Compound  Symmetry  Case  Method  Hole effective mass (harmonic mean over directions) [mₑ]
W2Mo2SSe7  P3m1  +1% biaxial strain in the (0001) plane  DFT-LDA  1.092